First-principles data

formula & space group & case & method & result & expt. \\
\hline
LaBiSe & P4/nmm & - & rev-vdW-DF2 & magnetic moment 0.00 μB per atom & - \\
NaLiY2O4 & C2 & - & PBEsol & average volume per atom 13.0 Å³/atom & - \\
La$_6$MoO$_{12}$ & R$\bar{3}$ & temperature: 300 & r²SCAN & r2SCAN coherence fraction κ$_C$/(κ$_P$ + κ$_C$) at 300 K 15 %; four-phonon contribution to the total scattering rate of heat-carrying phonons at 300 K (BTE, r2SCAN) 5 % & - \\
MgF$_2$ & I4$_1$/amd & - & r2SCAN+rVV10 & ρ 2.92 g/cm³; ΔE vs. competing phases 49 meV atom⁻¹; cohesive energy 5.02 eV atom⁻¹ & MgF2 (P42/mnm): cohesive energy = 4.91 eV per atom (heats of formation); MgF2 (sellaite, P42/mnm): density = 3.15 g/cm³ (298 K) \\